Calculated properties

Calculations on a substitutional N impurity neighboring a substitutional C impurity in diamond cubic Si (charge 0, spin 1/2, about C3v symmetry, nucleus: Si with 4 Si at 2.35 to 2.38 Å, 3.38 Å from the atom with the most spin, mean of 3 alike) with r2SCAN on HSE06 geometries (remark: sensitive to the k-mesh) yield a N↑ − N↓ in the atom's Voronoi cell of 0.047 electrons.